Simulation summary

Q: What does HISS give for a La_Hf center in monoclinic HfO₂ (μ_tot(q = +2) = 3 μB, μ_tot(q = +1) = 2 μB) (remark: the same atoms are lower as another defect; from an extrapolated curve; such values missed their lab check)?
A: The relaxation energy (charge +2, from the geometry of charge +1) is 1.35 eV and the Huang Rhys factor (charge +2, from the geometry of charge +1) is 44.